We ran DFT-r2SCAN on intermetallic YCu₄Hg (No. 216) and found that its volumetric mass density is 9.88 g/cm³, its signed distance to the hull of all other phases (positive above) is -25 meV per atom, its cohesive energy is 3.61 eV/atom and its DOS at EF is 0.44 per eV per atom.